| formula | system | functional | remark | result |
|---|---|---|---|---|
| Si(111), with one H on each top Si atom | etch step (*Si)3SiH + HF(g) + NH3(g) → (*Si)3SiF + H2(g) + NH3(g) (HF replacing H, with NH3 as the proton's relay), 1.15 nm² cell | ωB97M-V//r2SCAN+rVV10 | r2SCAN+rVV10 missed its lab check on barriers | activation barrier (from the adsorbed state) 0.82 eV; transition-state energy (relative to the separated reactants) 0.03 eV; reverse barrier (from the adsorbed products) 1.18 eV |
| amorphous SiO2 with an areal OH density of 4.1 groups/nm² | reaction O-H* + SiMe3(NC4H8) → O-SiMe3* + pyrrolidine (first ligand exchange), slab model with a 1.45 nm² lateral cell | r2SCAN+rVV10 | this method missed its lab check on barriers; a barrierless path may exist; one patch of a glass that a learned potential made; the saddle covers only part of the step | activation barrier (from an intermediate) 0.48 eV; transition-state energy (relative to the separated reactants) -0.76 eV; reverse barrier (from the adsorbed products) 1.12 eV; overall barrier (largest rise from any state to a later one, desorption included) 0.92 eV |